First-principles data

Crystal & Symmetry & expt. & Theory & Remark & Result \\
\hline
Cs$_{2}$HfF$_{6}$ & No. 164 & - & r2SCAN+rVV10 & - & G-modulus 15 GPa; Young's modulus 38 GPa \\
A15 Cr$_{3}$Si & - & formation enthalpy = -30 kcal/mol (298 K) & r2SCAN meta-GGA & - & ΔE$_{f}$ -0.16 eV per atom \\
Ce3SnN & Pm-3m & - & r2SCAN meta-GGA & - & calculated electronic band gap 0.00 eV \\
Cd$_{3}$BeTe$_{4}$ & No. 215 & - & r2SCAN+rVV10 & - & total magnetic moment per atom 0.00 μB per atom \\
K2ZrF6 & C2/c & - & HSE06, on the structure from r2SCAN+rVV10 & - & high-frequency dielectric constant (HSE06) 2.20 \\
NaSbS$_{2}$ & No. 166 & - & r2SCAN+rVV10 & - & largest principal effective mass of holes 2.03 mₑ; energy separation between the highest and second-highest valence bands at the VBM k-point 1.57 eV; minimum energy separation to the next conduction band for states near the CBM 1.14 eV; minimum splitting between the top two valence bands near the VBM 1.36 eV; highest conduction- or valence-band effective mass m* in any direction 3.09 mₑ \\
Tl$_{2}$HgSiSe$_{4}$ & No. 121 & - & r2SCAN+rVV10 & without LO-TO splitting & highest phonon wavenumber at q = 0 (without LO–TO splitting) 395 cm^-1 \\
K$_{4}$CdP$_{2}$ & No. 166 & - & HSE06 hybrid DFT & - & calculated minimum direct energy gap 1.62 eV \\
elpasolite Cs2KAlF6 & Fm-3m & - & r2SCAN meta-GGA & - & calculated electronic band gap 7.96 eV \\
perovskite LiNiH$_{3}$ & - & - & r2SCAN, harmonic & - & high-to-low edge ratio of the lowest-lying vibrational band gap at the r2SCAN level (1 if no gap opens) 2.07; highest lattice vibrational frequency from the r2SCAN meta-GGA 1824 cm^-1; min ω$_{opt}$(Γ) (r2SCAN, < 0 if imaginary) 222 cm^-1; average H-projected phonon frequency (r2SCAN) 1007 cm^-1 \\
sphalerite ZnTe & - & electronic permittivity = 7.28 (300 K) & r2SCAN meta-GGA & - & high-frequency dielectric constant 7.83 \\
AgMg$_{2}$InS$_{4}$ & No. 8 & - & phonons at Γ and the response to a field (r2SCAN) & - & static dielectric constant ε$_{s}$ (AMSET input) 8.2; effective polar optical phonon energy 32 meV \\
NaTaF$_{6}$ & No. 225 & - & r2SCAN meta-GGA & - & ΔE$_{f}$ -3.47 eV per atom \\
KAgTe & P63/mmc & - & r2SCAN+rVV10 & - & D$_{calc}$ 4.95 g/cm3; energy above the convex hull of competing phases -32 meV atom⁻¹; cohesion energy 2.94 eV per atom \\
Y$_{3}$Al & No. 194 & - & DFT (PBEsol) & - & lowest principal resistivity ρ$_{min}$ at room temperature (phonon scattering only) 94.77 μΩ-cm; ρ$_{max}$/ρ$_{min}$ over crystal directions 1.19; electron-phonon resistivity at 77 K in the Ziman approximation 21.47 μΩ-cm; temperature coefficient of the phonon-limited resistivity at room temperature 0.35 % per K; τ$_{Drude}$(300 K) 5.1 fs; plasma frequency (PBEsol) 2.99 eV \\
L21 Ni$_{2}$ZrAl & - & - & DFT (PBEsol) & - & PBEsol (∂P/∂T)_V at room temperature 5.69 MPa/K \\